Within HSE06 ΔSCF on r2SCAN+rVV10 geometries, a surface Si atom (bonded to H, O and 2 Si; 1.4 Å below the adsorbate-free surface's top heavy atom; one of 2 alike) beside reacted GeCl4 (split into Cl3Ge (on Si) and Cl (on Si)) on Si(100)-(2×1), with one OH and one H on each dimer, and every OH on the same side of the row (coverage 0.85 per nm²) (remark: its lab check passed, but had no case like this; the surface is metastable, as it has a lower form; includes a rearrangement of the slab; other products may be lower) is found to have a Si 2p3/2 core-level binding energy (CLBE, from the surface's pre-adsorption vacuum level, aligned to one measured peak) of 104.82 eV and a Si 2p3/2 core-level shift with respect to the substrate line of 1.13 eV.